First-principles data

[r2SCAN molecular dynamics] initially bare MgO(100) surface with O replaced by 2 Cl (0.7 per nm²), recoil ejection of Mg from the surface, kick along the outward normal to the Mg atom, which has 4 Mg-O and 1 Mg-Cl bonds to the surface and lies 2.45 Å below the highest atom, 1.41 nm² cell at 0 K, one trajectory after a recoil of 12.66 eV: net upward shift of the magnesium atom 5.43 fs into the trajectory = 0.54 angstrom, net upward shift of the magnesium atom 11.16 fs into the trajectory = 1.08 angstrom, net upward shift of the magnesium atom 16.38 fs into the trajectory = 1.52 angstrom, net upward shift of the magnesium atom 23.49 fs into the trajectory = 2.05 angstrom, net upward shift of the magnesium atom 32.1 fs into the trajectory = 2.58 angstrom, net upward shift of the magnesium atom 40.68 fs into the trajectory = 3.01 angstrom